Computed values

* tetragonal Hf3Pt4Sb4 (#121): r2SCAN meta-GGA mean Bader basin volume V_Bader of Hf 14.2 Å^3, mean Bader basin volume V_Bader of Pt 26.2 Å^3, mean Bader basin volume V_Bader of Sb 26.2 Å^3
* orthorhombic K2CoF5 (#47): r2SCAN+U mean Bader basin volume V_Bader of K 19.5 Å^3, mean Bader basin volume V_Bader of Co 7.0 Å^3, mean Bader basin volume V_Bader of F 15.4 Å^3